Simulation summary

According to transition-state theory on rev-vdW-DF2//r²SCAN+rVV10, the reaction N-H* + MoCl5 → N-MoCl4* + HCl at a full inhibitor layer of pinacolborane (bound by HBpin + H* → BC6H12O2* + H2; 1.7 per nm²) on amorphous Si3N4 with surface densities of 4.3 NH2 and 4.3 NH per nm² (1.16 nm² periodic slab, gas held at 10 Pa) (remark: not checked against measurements; its edge-sharing tetrahedra may be unusually reactive; one patch of a glass that a learned potential made; the slab has a lower form; with estimated vibrations) has an activation energy for reaction out of the adsorbed state from the Arrhenius equation at 400 °C of 0.88 eV, a log10 of the forward rate constant from the adsorbed state (s⁻¹) at 400 °C of 5.0 and a log10 γ (γ = reaction probability per collision) at 400 °C of -6.9.
According to transition-state theory on HSE06-D3(BJ)//r²SCAN+rVV10, the reaction O-H* + RuCp2 → O-Ru(C5H5)* + CpH (RuCp2 = bis(cyclopentadienyl)ruthenium) at a full inhibitor layer of acetic acid (bound by AcOH + OH* → C2H3O2* + H2O; 0.7 per nm²) on methylated amorphous SiO2 as a model for SiOCH, with 2.8 Si–CH3 nm⁻² and 1.4 OH nm⁻² (1.45 nm² periodic slab, gas held at 10 Pa) (remark: not checked against measurements; one patch of a glass that a learned potential made; the slab may have a lower form; with estimated vibrations) has an activation energy for reaction out of the adsorbed state from the Arrhenius equation at 250 °C of 2.60 eV, a log10 of the forward rate constant from the adsorbed state (s⁻¹) at 250 °C of -13.1, a base-10 logarithm of the reverse rate coefficient in s⁻¹ at 250 °C of 7.4, an Arrhenius desorption energy E_des of the gaseous product, T = 250 °C of 1.17 eV, a log10 of the rate coefficient for desorption of the gaseous product in s⁻¹ at 250 °C of 7.3 and a log10 γ (γ = reaction probability per collision) at 250 °C of -24.5.
According to transition-state theory on HSE06-D3(BJ)//r²SCAN+rVV10, the reaction MoCl4* + H2 → MoHCl3* + HCl on Si(100)-(2×1), with one H on each dimer atom, carrying the product of Si-H* + MoCl5 → Si-MoCl4* + HCl (1.18 nm² periodic slab, gas held at 10 Pa) (remark: not checked against measurements) has an activation energy for reaction out of the adsorbed state from the Arrhenius equation at 250 °C of 0.69 eV, a log10 of the forward rate constant from the adsorbed state (s⁻¹) at 250 °C of 2.5, a base-10 logarithm of the reverse rate coefficient in s⁻¹ at 250 °C of 9.9, an Arrhenius desorption energy E_des of the gaseous product, T = 250 °C of 0.14 eV, a log10 of the rate coefficient for desorption of the gaseous product in s⁻¹ at 250 °C of 12.5 and a log10 γ (γ = reaction probability per collision) at 250 °C of -9.6.
At the transition-state theory on HSE06-D3(BJ)//r²SCAN+rVV10 level, the reaction O-H* + MoO2Cl2 → O-MoO2Cl* + HCl at a full inhibitor layer of acetylacetone (enol) (bound by Hacac + OH* → C5H7O2* + H2O; 3.0 per nm²) on hydroxylated monoclinic ZrO2(-111) with 4.5 bridging OH nm⁻² (1.33 nm² periodic slab, gas held at 10 Pa) (remark: not checked against measurements; with estimated vibrations) shows an activation energy for reaction out of the adsorbed state from the Arrhenius equation at 400 °C of 1.20 eV, a log10 of the forward rate constant from the adsorbed state (s⁻¹) at 400 °C of 4.3, a base-10 logarithm of the reverse rate coefficient in s⁻¹ at 400 °C of 5.1, an Arrhenius desorption energy E_des of the gaseous product, T = 400 °C of 0.45 eV, a log10 of the rate coefficient for desorption of the gaseous product in s⁻¹ at 400 °C of 11.8 and a log10 γ (γ = reaction probability per collision) at 400 °C of -8.2.